We ran DFT-r2SCAN on Sr2GaSi3 (space group Pmm2) and found that its smallest silicon–silicon separation d_min is 2.36 Å, its Ga–Si nearest-neighbor distance is 2.41 Å and its Sr–Si nearest-neighbor distance is 3.27 Å.

We ran r2SCAN+rVV10 on C₁₂H₂₂CdCl₂N₄S₂ (space group P-1) and found that its number of electrons in occupied 2p states per N atom is 3.7, its N 2p-band center vs. VBM (occupied states) is -5.18 eV, its number of electrons in occupied 1s states per H atom is 0.7, its H 1s-band center vs. VBM (occupied states) is -5.38 eV, its number of electrons in occupied 4d states per Cd atom is 10 and its Cd 4d-band center vs. VBM (occupied states) is -6.95 eV.

We ran DFT-r2SCAN on SrCo6As4 (space group P-6m2) and found that its formation energy from the elements is -0.22 eV per atom.

When FeRuRhSn (space group F-43m) is calculated with DFT-r2SCAN, the imaginary part of the interband dielectric function at 3 eV is 17 and the imaginary part of the interband dielectric function at 5 eV is 7.1.